formula, space group, method, mean density of states in a window of roughly ±0.2 eV centred on EF [states/eV per atom], Hill-averaged shear modulus GH [GPa], Young's modulus (Voigt–Reuss–Hill average) [GPa], single-crystal elastic constant C11 [GPa], single-crystal elastic constant C12 [GPa], single-crystal elastic constant C44 [GPa]
cubic Au5La, F-43m, HSE06, 0.451, 17.35, 49.61, 147.0, 101.8, 14.53